## AuPd2Sr2 (Immm)
r2SCAN results
shear modulus: 24.0 GPa
Young's modulus: 64.3 GPa
Poisson ratio: 0.34
density: 8.07 g/cm³
hydrostatic bulk modulus: 65.0 GPa
universal anisotropy index: 0.85

## PdRhLa2As2O2 (P-4m2)
r2SCAN results
shear modulus: 40.1 GPa
Young's modulus: 105 GPa
Poisson ratio: 0.31
density: 7.48 g/cm³
hydrostatic bulk modulus: 90.8 GPa
universal anisotropy index: 0.38

## Hg3Te2Cl2 (I213)
r2SCAN+rVV10 results
shear modulus: 8.8 GPa
Young's modulus: 23.7 GPa
Poisson ratio: 0.34
density: 7.63 g/cm³
hydrostatic bulk modulus: 24.9 GPa
universal anisotropy index: 0.03
measured: density = 7.12 g/cm³ (powder)

## Ba2Ca2Bi3 (C2/m)
r2SCAN+rVV10 results
shear modulus: 15.4 GPa
Young's modulus: 39.1 GPa
Poisson ratio: 0.27
density: 5.80 g/cm³
hydrostatic bulk modulus: 26.5 GPa
universal anisotropy index: 1.0

## NASICON-type MgTi4P6O24
r2SCAN results
shear modulus: 61.0 GPa
Young's modulus: 155 GPa
Poisson ratio: 0.27
density: 2.99 g/cm³
hydrostatic bulk modulus: 107 GPa
universal anisotropy index: 0.35

## Ga4IrBa (Pmma)
r2SCAN results
shear modulus: 32.6 GPa
Young's modulus: 83.2 GPa
Poisson ratio: 0.28
density: 7.93 g/cm³
hydrostatic bulk modulus: 60.5 GPa
universal anisotropy index: 0.76

## Zn4Au2Ba3 (C2/m)
r2SCAN results
shear modulus: 10.7 GPa
Young's modulus: 29.4 GPa
Poisson ratio: 0.37
density: 7.04 g/cm³
hydrostatic bulk modulus: 37.1 GPa
universal anisotropy index: 0.28

## Mg3Pd4Ga2 (P-3m1)
r2SCAN results
shear modulus: 26.3 GPa
Young's modulus: 73.3 GPa
Poisson ratio: 0.39
density: 7.64 g/cm³
hydrostatic bulk modulus: 113 GPa
universal anisotropy index: 17

## Au2Pt7La3 (R-3m)
r2SCAN results
shear modulus: 50.0 GPa
Young's modulus: 136 GPa
Poisson ratio: 0.36
density: 15.2 g/cm³
hydrostatic bulk modulus: 158 GPa
universal anisotropy index: 0.55

## Ba3Mo2O6N2 (R-3m)
r2SCAN results
shear modulus: 31.4 GPa
Young's modulus: 82.7 GPa
Poisson ratio: 0.32
density: 5.45 g/cm³
hydrostatic bulk modulus: 72.8 GPa
universal anisotropy index: 0.38

## SrYAgS3 (P21/m)
r2SCAN results
shear modulus: 29.9 GPa
Young's modulus: 76.1 GPa
Poisson ratio: 0.27
density: 4.43 g/cm³
hydrostatic bulk modulus: 53.9 GPa
universal anisotropy index: 0.47

## NH7ZnP2O8 (P21/c)
r2SCAN+rVV10 results
shear modulus: 15.7 GPa
Young's modulus: 40.4 GPa
Poisson ratio: 0.28
density: 2.51 g/cm³
hydrostatic bulk modulus: 28.3 GPa
universal anisotropy index: 1.7